Calculated properties

formula  system  functional  remark  log10 of the net rate per site in s⁻¹, ignoring competing reactions (150 °C)  log10 of the net rate per site in s⁻¹, ignoring competing reactions (250 °C)  log10 of the net rate per site in s⁻¹, ignoring competing reactions (350 °C)
amorphous TiO$_{2}$ with 4.1 OH/nm²  reaction [C4H10O3P]H* + Hf(NMe2)4 → [C4H10O3P]Hf(NMe2)3* + HNMe2 (Hf(NMe2)4 = tetrakis(dimethylamido)hafnium) at a full inhibitor layer of butylphosphonic acid (bound by BuPO3H2 + OH* → PC4H10O3* + H2O; 3.4 per nm²), less one molecule per cell,, 10 Pa gas pressure, 1.46 nm² cell  transition-state theory on HSE06-D3(BJ)//r2SCAN+rVV10  not checked against measurements; an upper limit; one patch of a glass that a learned potential made; the reference layer relaxed to a lower form; with estimated vibrations  4.1  4.1  4.0
bare (0001) face of ruthenium  reaction CoCp(CO)2 → Co(C5H5)(CO)* + CO* (CoCp(CO)2 = dicarbonyl(cyclopentadienyl)cobalt) at a full inhibitor layer of bis(dimethylamino)dimethylsilane (bound by SiMe2(NMe2)2 → SiC6H17N2* + ½ H2; 1.9 per nm²), less one molecule per cell,, 10 Pa gas pressure, 1.57 nm² cell  transition-state theory on r2SCAN+rVV10  not checked against measurements; from a constrained structure, not a true saddle; the product can fall back, so it assumes a further step that takes 1 s; with estimated vibrations  4.0  3.5  3.0